## OH-terminated amorphous WO₃ (4.1 groups/nm², a model for natively oxidized W) compared to OH-terminated amorphous SiO₂ (4.1 groups/nm²), initial uptake of tricarbonyl(trimethylenemethane)ruthenium after the inhibitor butylphosphonic acid (100 Pa; a full layer wherever it stays), precursor partial pressure 10 Pa
transition-state theory on r2SCAN+rVV10 (no better than guessing on published processes) results
remark: this method missed its lab check on sticking probabilities; first steps on ideal surfaces, not a film's selectivity; one patch of a glass that a learned potential made; the limits are for a further step that takes 1 s or no time; the reference surface relaxed to a lower form; the slab has a lower form; this approach missed its lab check on selectivity; uptake on SiO2 may be too high; uptake on oxidised W is rough
lower limit of log10 of the uptake rate on oxidised W over that on SiO2 (150 °C): 12.7
lower limit of log10 of the uptake rate on oxidised W over that on SiO2 (250 °C): 7.9
lower limit of log10 of the uptake rate on oxidised W over that on SiO2 (350 °C): 4.7
upper limit of log10 of the uptake rate on oxidised W over that on SiO2 (150 °C): 14.9
upper limit of log10 of the uptake rate on oxidised W over that on SiO2 (250 °C): 12.2
upper limit of log10 of the uptake rate on oxidised W over that on SiO2 (350 °C): 10.3